Calculations on rhombohedral BaPdNiSi in R3m, No. 160 with BEEF-vdW yield a density of states within about 0.2 eV of the Fermi level of 0.681 states/eV per atom and a mean Fermi velocity of 4.824 10⁵ m/s.
With DFT-HSE06, we obtain for NiSi2 in Fm-3m (+2.4% biaxial strain in the (111) plane) a density of states within about 0.2 eV of the Fermi level of 0.252 states/eV per atom, a mean Fermi velocity of 7.566 10⁵ m/s, an energy relative to the unstrained cell of 13.50 meV/atom and a mean in-plane stress, positive in tension of 7.112 GPa.
With DFT-HSE06, we obtain for PtMo2S3Se3 in P3m1 a density of states within about 0.2 eV of the Fermi level of 0.147 states/eV per atom.
Calculations on trigonal Sc3Rh2 in P-3m1, No. 164 (lattice parameters set to Sc3Pt2 values) with DFT-HSE06 yield a density of states within about 0.2 eV of the Fermi level of 0.630 states/eV per atom.
With vdW-DF3-opt1, we obtain for cubic NiIn2 in Fm-3m, No. 225 (biaxially strained by +2% in the (001) plane) a density of states within about 0.2 eV of the Fermi level of 0.447 states/eV per atom, a mean Fermi velocity of 9.578 10⁵ m/s, an energy relative to the unstrained cell of 7.620 meV/atom and a mean in-plane stress, positive in tension of 3.028 GPa.
With vdW-DF3-opt2, we obtain for orthorhombic BAl2PAs2 in Immm, No. 71 a density of states within about 0.2 eV of the Fermi level of 0.396 states/eV per atom.
Calculations on hexagonal Zr6CuP2 in P-62m, No. 189 with DFT-r2SCAN yield a density of states within about 0.2 eV of the Fermi level of 0.871 states/eV per atom.
With MVS, we obtain for orthorhombic ordered Hf0.5Zr0.5B2 in Pmmm, No. 47 a density of states within about 0.2 eV of the Fermi level of 0.086 states/eV per atom.
Calculations on Ta2NbMo3 in R-3m with HSEsol+SOC yield a density of states within about 0.2 eV of the Fermi level of 0.516 states/eV per atom.
Calculations on SrAg2PbGe in Imm2 with DFT-HSE06 yield a density of states within about 0.2 eV of the Fermi level of 0.271 states/eV per atom, a shear modulus (Hill average) of 27.20 GPa, a Young's modulus (Hill average) of 69.23 GPa, a Poisson's ratio (Hill average) of 0.273, a longitudinal speed of sound in a polycrystal of 3.330 km/s and a transverse speed of sound in a polycrystal of 1.862 km/s.
Calculations on tetragonal MnAg8 in I4/mmm, No. 139 with DFT-PBEsol (remark: not the ground state) yield a density of states within about 0.2 eV of the Fermi level of 0.381 states/eV per atom, a spin polarisation near the Fermi level of -29.89 %, a shear modulus (Hill average) of 33.34 GPa, a Young's modulus (Hill average) of 91.39 GPa, an elastic constant C11 of 174.8 GPa and an elastic constant C12 of 70.86 GPa.
Calculations on TaZrN in P4/nmm (on the lattice of TaMoN) with DFT (LDA) yield a density of states within about 0.2 eV of the Fermi level of 0.629 states/eV per atom.
With DFT-PBEsol, we obtain for B2 MnPd in Pm-3m, No. 221 (remark: not the ground state) a density of states within about 0.2 eV of the Fermi level of 0.584 states/eV per atom, a spin polarisation near the Fermi level of -54.98 % and a largest spin moment on one atom of 3.949 μB. In the lab, MnPd (CuAuI type, P4/mmm) shows an ordered moment of 4.4 μB (for Mn, 298 K, neutron diffraction).
With sX-LDA, we obtain for orthorhombic NbRuIrMo in Pmmm, No. 47 (lattice parameters set to NbRuIrCo values) a density of states within about 0.2 eV of the Fermi level of 0.714 states/eV per atom and a mean Fermi velocity of 7.576 10⁵ m/s.
Calculations on tetragonal TaNi in P4/mmm, No. 123 with DFT-r2SCAN yield a density of states within about 0.2 eV of the Fermi level of 0.917 states/eV per atom, a mean Fermi velocity of 4.728 10⁵ m/s, a Drude plasma energy (mean over directions) of 6.739 eV, a Drude plasma energy (in the basal plane) of 6.861 eV, a Drude plasma energy (along c) of 6.490 eV and a resistivity times mean free path, ρλ (mean over directions) of 5.724 10⁻¹⁶ Ω m².
Calculations on trigonal Cu2HfP2 in P-3m1, No. 164 (under an applied pressure of 4 GPa) with DFT-r2SCAN yield a density of states within about 0.2 eV of the Fermi level of 0.106 states/eV per atom.
With DFT-PBEsol, we obtain for tetragonal Cd4SnS5 in I4/mmm, No. 139 (under an applied pressure of 0.5 GPa) a density of states within about 0.2 eV of the Fermi level of 0.129 states/eV per atom.
Calculations on tetragonal BaCa2LaCu in P4/mmm, No. 123 with DFT-r2SCAN yield a density of states within about 0.2 eV of the Fermi level of 1.093 states/eV per atom, a Drude plasma energy (mean over directions) of 2.360 eV, a Drude plasma energy (in the basal plane) of 2.090 eV, a Drude plasma energy (along c) of 2.822 eV, a resistivity times mean free path, ρλ (mean over directions) of 25.47 10⁻¹⁶ Ω m² and a resistivity times mean free path, ρλ (in the basal plane) of 31.86 10⁻¹⁶ Ω m².
With DFT (LDA), we obtain for trigonal LaInSi2 in P-3m1, No. 164 a density of states within about 0.2 eV of the Fermi level of 0.312 states/eV per atom.
With DFT-r2SCAN, we obtain for Zn4SSe3 in Pmmm a density of states within about 0.2 eV of the Fermi level of 0.215 states/eV per atom.
Calculations on orthorhombic NbPt in Pmma, No. 51 (+0.8% uniaxial deformation along [001]) with DFT-HSE06 yield a density of states within about 0.2 eV of the Fermi level of 0.622 states/eV per atom, a mean Fermi velocity of 4.970 10⁵ m/s, an energy relative to the unstrained cell of 1.130 meV/atom and a uniaxial stress, positive in tension of 2.564 GPa.
Calculations on hexagonal SrAu5 in P6/mmm, No. 191 (lattice parameters set to SrPt5 values) with DFT (LDA) yield a density of states within about 0.2 eV of the Fermi level of 0.330 states/eV per atom.
With optPBE-vdW, we obtain for cubic WZn7 in Fm-3m, No. 225 a density of states within about 0.2 eV of the Fermi level of 0.283 states/eV per atom.
Calculations on In3Sc2Os in P4/mmm with DFT-r2SCAN yield a density of states within about 0.2 eV of the Fermi level of 0.470 states/eV per atom.
Calculations on rhombohedral Ni3In2Se2 in R-3m, No. 166 (biaxially strained by -0.75% in the (11-20) plane) with DFT-HSE06 yield a density of states within about 0.2 eV of the Fermi level of 0.247 states/eV per atom, an energy relative to the unstrained cell of 0.861 meV/atom and a mean in-plane stress, positive in tension of -1.057 GPa.
Calculations on rhombohedral Hf2Mn3Ga in R-3m, No. 166 (biaxially strained by +0.5% in the (0001) plane) with DFT-HSE06 yield a density of states within about 0.2 eV of the Fermi level of 0.466 states/eV per atom, an energy relative to the unstrained cell of 0.875 meV/atom and a mean in-plane stress, positive in tension of 1.979 GPa.
Calculations on tetragonal Sc3Ru2Tl in P4/mmm, No. 123 with SG4 yield a density of states within about 0.2 eV of the Fermi level of 0.464 states/eV per atom, a shear modulus (Hill average) of 51.74 GPa, a Young's modulus (Hill average) of 134.7 GPa, an elastic constant C11 of 217.9 GPa, an elastic constant C12 of 70.52 GPa and an elastic constant C13 of 86.50 GPa.
With OFR2, we obtain for monoclinic Ag2ZnGeSeTe3 in Cm, No. 8 a density of states within about 0.2 eV of the Fermi level of 0.094 states/eV per atom.
With DFT-HSE06, we obtain for LaNiZnGa in R3m a density of states within about 0.2 eV of the Fermi level of 0.583 states/eV per atom and a mean Fermi velocity of 3.952 10⁵ m/s.
Calculations on Hf4ON in Cmmm (on the lattice of Hf4CN) with rSCAN yield a density of states within about 0.2 eV of the Fermi level of 0.379 states/eV per atom.
Calculations on tetragonal Au6Ag in P4/mmm, No. 123 with DFT (LDA) yield a density of states within about 0.2 eV of the Fermi level of 0.250 states/eV per atom.
Calculations on orthorhombic Mo2SiC in Imm2, No. 44 with OFR2 yield a density of states within about 0.2 eV of the Fermi level of 0.550 states/eV per atom and a mean Fermi velocity of 3.860 10⁵ m/s.